r2SCAN meta-GGA run on HfO₂-ZrO₂-Al₂O₃-Ta₂O₅ glass (molar ratio 50:36.4:9.1:4.5) (remark: a learned potential made the glass) finished: total dielectric constant (electronic + ionic) = 18.6
r2SCAN meta-GGA run on HfO₂-SiO₂-SrO glass (molar ratio 53:25:22) (remark: a learned potential made the glass) finished: total dielectric constant (electronic + ionic) = 12.3
r2SCAN meta-GGA run on ZnO-SnO₂-GeO₂-WO₃ glass (molar ratio 46:23:17:14) (remark: a learned potential made the glass) finished: total dielectric constant (electronic + ionic) = 12.8
r2SCAN meta-GGA run on In₂O₃-ZnO-WO₃-Ga₂O₃ glass (molar ratio 39.9:40.6:14.5:5.1) (remark: a learned potential made the glass) finished: total dielectric constant (electronic + ionic) = 15.8
r2SCAN with HSE06's shift run on Zr₀.₅₇Hf₀.₄₃O₁.₀₂N₀.₆₅ glass (remark: a learned potential made the glass) finished: theoretical Tauc-plot optical bandgap = 3.31 eV, real part of the refractive index at 633 nm = 2.476
r2SCAN+rVV10 run on amorphous La90Ti10 oxide (remark: a learned potential made the glass) finished: mass density (ρ) = 5.938 g/cc, Young's modulus E = 72.9 GPa, average cation CN = 6.23, mean bond length ⟨d⟩ = 2.415 Å, E_form = -3.64 eV per atom
r2SCAN with HSE06's shift run on Hf₀.₇La₀.₂₃Y₀.₀₇O₀.₈₇N₀.₆₅ glass (remark: a learned potential made the glass) finished: theoretical Tauc-plot optical bandgap = 3.29 eV, real part of the refractive index at 633 nm = 2.384
r2SCAN with HSE06's shift run on Hf₀.₃₅Zr₀.₂₉Al₀.₂Si₀.₁₆O₀.₉₅N₀.₆₃ glass (remark: a learned potential made the glass) finished: theoretical Tauc-plot optical bandgap = 3.46 eV, real part of the refractive index at 633 nm = 2.259
r2SCAN meta-GGA run on PbO-TeO₂ glass (molar ratio 48:52) (remark: a learned potential made the glass) finished: total dielectric constant (electronic + ionic) = 19.8
r2SCAN meta-GGA run on Si₀.₈₉Sr₀.₁₁O₁.₅₇N₀.₂₁ glass (remark: a learned potential made the glass) finished: E_form = -2.681 eV per atom
r2SCAN meta-GGA run on amorphous Hf60Al16Zr16La8 oxide (remark: a learned potential made the glass) finished: total dielectric constant (electronic + ionic) = 19.6
r2SCAN+rVV10 run on Si₁₀Te₉₀ glass (remark: a learned potential made the glass) finished: mass density (ρ) = 5.342 g/cc, Young's modulus E = 17.9 GPa, average atomic coordination = 2.36, E_form = 0.0931 eV per atom
r2SCAN meta-GGA run on Si₀.₇₇Al₀.₂₃O₀.₇₄N₀.₇₇ glass (remark: a learned potential made the glass) finished: total dielectric constant (electronic + ionic) = 7.64
r2SCAN+rVV10 run on Se₆₁Si₃₃Te₆ glass (remark: a learned potential made the glass) finished: mass density (ρ) = 3.344 g/cc, Young's modulus E = 13.0 GPa, average atomic coordination = 2.66, mean bond length ⟨d⟩ = 2.312 Å, E_form = -0.358 eV per atom
r2SCAN meta-GGA run on SiO₂-La₂O₃ glass (molar ratio 75:25) (remark: a learned potential made the glass) finished: total dielectric constant (electronic + ionic) = 12.4
r2SCAN+rVV10 run on amorphous Al57Si43 oxide (remark: a learned potential made the glass) finished: mass density (ρ) = 2.696 g/cc, Young's modulus E = 102 GPa, average cation CN = 4.21, mean bond length ⟨d⟩ = 1.723 Å, E_form = -3.07 eV per atom
r2SCAN meta-GGA run on SiO₂-P₂O₅-MgO-K₂O glass (molar ratio 82:6:8.7:3.3) (remark: a learned potential made the glass) finished: total dielectric constant (electronic + ionic) = 4.49
r2SCAN meta-GGA run on amorphous In61Ga21Mg18 oxide (remark: a learned potential made the glass) finished: total dielectric constant (electronic + ionic) = 13.9
r2SCAN+rVV10 run on Sb₄₀Te₃₈As₂₂ glass (remark: a learned potential made the glass) finished: mass density (ρ) = 5.784 g/cc, Young's modulus E = 22.8 GPa, average atomic coordination = 2.77, mean bond length ⟨d⟩ = 2.800 Å, E_form = 0.0626 eV per atom
r2SCAN with HSE06's shift run on amorphous In60Zn32Al8 oxide (remark: a learned potential made the glass) finished: real part of the refractive index at 633 nm = 2.082
r2SCAN+rVV10 run on Te₅₀As₂₇Ge₁₈Sb₅ glass (remark: a learned potential made the glass) finished: mass density (ρ) = 5.394 g/cc, Young's modulus E = 22.5 GPa, average atomic coordination = 2.72, mean bond length ⟨d⟩ = 2.643 Å, E_form = 0.0710 eV per atom
r2SCAN+D3 run on Te₅₉.₉Ge₂₆Se₁₄.₁ glass (remark: a learned potential made the glass) finished: E_form = 0.0151 eV per atom
r2SCAN with HSE06's shift run on HfO₂-Ga₂O₃ glass (molar ratio 82.4:17.6) (remark: a learned potential made the glass) finished: theoretical Tauc-plot optical bandgap = 5.20 eV, real part of the refractive index at 633 nm = 2.038
r2SCAN with HSE06's shift run on Zr₀.₅₈Y₀.₄₂O₀.₈₆N₀.₆₂ glass (remark: a learned potential made the glass) finished: theoretical Tauc-plot optical bandgap = 3.20 eV, real part of the refractive index at 633 nm = 2.408